DFT results

* RbLiPaS3 (space group Cmcm): HSE06 computed least direct gap 2.36 eV
* BaMg2IrGe (space group P4/mmm): r2SCAN volume 24.7 Å³/atom
* Hf2InAl (space group P4/mmm): r2SCAN quadrupole coupling size (In) 259 MHz, highest NQR line (In) 43.2 MHz, field gradient Vzz (Al) -2.79 ×10²¹ V/m², field gradient's asymmetry (Al) 0.00, quadrupole coupling size (Al) 9.88 MHz, highest NQR line (Al) 2.97 MHz
* SrHAsO4·H2O (space group Pbca): r2SCAN bulk over shear modulus 2.22, longitudinal sound speed 4.98 km/s, transverse sound speed 2.64 km/s, mean sound speed 2.95 km/s, Debye temperature 393 K, minimum lattice thermal conductivity 1.1 W/(m K)
* HfBeB (space group P-6m2): r2SCAN electrons per atom (filled shells, Hf 5d) 2.8, band centre from the Fermi level (filled shells, Hf 5d) -2.29 eV, electrons per atom (filled shells, B 2p) 2.6, band centre from the Fermi level (filled shells, B 2p) -2.48 eV
* NaNpF5 (space group C2/c): r2SCAN volume 18.1 Å³/atom
* Pd8Pt2Al (space group C2/m): r2SCAN resistivity times mean free path along worst axis 12.0 ×10⁻¹⁶ Ω m²
* Na6ZnCl8 (space group Fm-3m): r2SCAN shifted to the HSE06 gap refractive index at long wavelengths 1.61, electronic permittivity 2.59, refractive index at 589 nm 1.63, Abbe number 47, onset of direct absorption at 1 per μm 6.11 eV, computed onset above band gap 0.22 eV
* Ti3IrN (space group Cmcm): r2SCAN permittivity at 633 nm (ε1) 4.1, permittivity at 633 nm (ε2) 21
* AgAuSnSe4 (space group Imma): r2SCAN+rVV10 states at the Fermi level per eV per atom of its element (Ag 4d) 0.067, states at the Fermi level per eV per atom of its element (Au 5d) 0.37, states at the Fermi level per eV per atom of its element (Sn 5s) 0.032, states at the Fermi level per eV per atom of its element (Sn 5p) 0.030, states at the Fermi level per eV per atom of its element (Se 4p) 0.34
* La5Ag4Ga (space group P4/mmm): r2SCAN elastic constant (C11) 67.7 GPa, elastic constant (C12) 47.4 GPa, elastic constant (C13) 47.4 GPa, elastic constant (C33) 69.0 GPa, elastic constant (C44) 24.1 GPa, elastic constant (C66) 25.6 GPa
* hurlbutite (CaBe2(PO4)2): r2SCAN distance to the next valence band 0.00 eV
* HfSnO4 (space group I41/a): r2SCAN electron mass (in the ab plane) 0.40 m_e, electron mass (along c) 0.50 m_e
* Ca4CuIn (space group C2/c): r2SCAN energy of formation -0.21 eV/atom
* Ga2HfCl4F2 (space group C2/m): r2SCAN+rVV10 volume 22.9 Å³/atom
* Ce3MnGaS7 (space group P63): r2SCAN band centre from the valence band top (filled shells, Ga 4s) -8.63 eV, electrons per atom (filled shells, Ga 4p) 1.6, electrons per atom (filled shells, S 3p) 4.7, band centre from the valence band top (filled shells, S 3p) -3.23 eV
* Ti5NbGa3 (space group P63/mcm): r2SCAN states at the Fermi level 0.48 per eV per atom
* Sr2Zn4Sn3Bi (space group P-4m2): r2SCAN mean interband ε2 from 800 to 2500 nm 16
* TlIn5Br6 (space group C2/m): r2SCAN+rVV10 volume 35.3 Å³/atom
* Sc3GaO6 (space group Cmc21): r2SCAN shifted to the HSE06 gap refractive index at long wavelengths 2.00, electronic permittivity 3.99, refractive index at 589 nm 2.03, birefringence at long wavelengths 0.044, birefringence at 589 nm 0.046, Abbe number 42
* VRhGe (space group Pnma): r2SCAN mean Bader charge (V) 1.13 e, mean Bader charge (Rh) -0.89 e, mean Bader charge (Ge) -0.24 e
* TiV4Al5 (space group P4/mmm): r2SCAN log moment slope with log volume 4.21, hydrostatic bulk modulus 114 GPa
* KLiPa2S6 (space group R3): r2SCAN+rVV10 electron mass (in the ab plane) 15 m_e, electron mass (along c) 10 m_e
* Hf2Ti3Si4 (space group P21/c): r2SCAN mean interband ε2 from 800 to 2500 nm 28
* CaNi2P2 (space group I4/mmm): r2SCAN states at the Fermi level per eV per atom of its element (Ca 3d) 0.23, states at the Fermi level per eV per atom of its element (Ni 3d) 0.55, states at the Fermi level per eV per atom of its element (P 3p) 0.26
* TaMnRhGa (space group F-43m): r2SCAN electrons per atom (filled shells, Ta 5d) 3.8, band centre from the valence band top (filled shells, Ta 5d) -3.47 eV, electrons per atom (filled shells, Mn 3d) 6.1, band centre from the valence band top (filled shells, Mn 3d) -1.55 eV, electrons per atom (filled shells, Rh 4d) 8.2, band centre from the valence band top (filled shells, Rh 4d) -4.05 eV
* MgGaAlO4 (space group P4122): r2SCAN hole mass (in the ab plane) 2.3 m_e, hole mass (along c) 5.4 m_e
* HfSe3 (space group Cmcm): r2SCAN+rVV10 volume 24.0 Å³/atom
* Cs3Rb2InCl6 (space group C2/m): r2SCAN+rVV10 energy above hull 61 meV/atom, cohesive energy 3.27 eV/atom, density 3.31 g/cm³
* RbLi2YBr6 (space group R3): r2SCAN+rVV10 field gradient Vzz (Rb) 3.12 ×10²¹ V/m², field gradient's asymmetry (Rb) 0.00, quadrupole coupling size (Rb) 10.1 MHz, highest NQR line (Rb) 5.03 MHz, field gradient Vzz (Y) 0.34 ×10²¹ V/m², field gradient's asymmetry (Y) 0.00
* MgRhOsO6 (space group P42nm): r2SCAN electron mass (in the ab plane) 0.66 m_e
* VRh4Zn2Sn (space group P4/mmm): r2SCAN electrons per atom (filled shells, Sn 5s) 1.3, band centre from the Fermi level (filled shells, Sn 5s) -9.02 eV, electrons per atom (filled shells, Sn 5p) 2.9, band centre from the Fermi level (filled shells, Sn 5p) -4.71 eV